## a free-standing (10-10) film of 6 cation layers cut from wurtzite (P63mc) AlN, 3×2 cell, bare, doped with 1 In for Al per 92 Å² cell, dopants in the second cation layer
PBEsol on r2SCAN+rVV10 geometries results
remark: the same calculation in r2SCAN+rVV10 missed its lab check
E(In at site) − E(In at mid-film), negative if favorable: -0.113 eV per In

## reaction Mo((CH3)3CN)2* → Mo((CH3)3CN)* + (CH3)3CN* on Mo/Si-terminated tetragonal MoSi2(110)
harmonic transition-state theory on optB88-vdW//rev-vdW-DF2 results
remark: the same calculation in rev-vdW-DF2 missed its lab check on barriers
log10 of the forward rate constant in s⁻¹ at 200 °C: -1.4
log10 of the forward rate constant in s⁻¹ at 300 °C: 1.1
log10 of the forward rate constant in s⁻¹ at 400 °C: 2.9
base-10 logarithm of the per-site reverse rate constant in s⁻¹ at 300 °C and unit coverages: 5.0